Computed values

| crystal | symmetry | system | method | result |
|---|---|---|---|---|
| Cu5Sc6Mg | Cmmm, No. 65 | (010) surface plane, film thickness 13.8 Å | BEEF-vdW | workfunction 3.59 eV |
| CaBa2B2Se6 | C2/m, No. 12 | - | r2SCAN | mean atomic volume 27.7 Å³ per atom |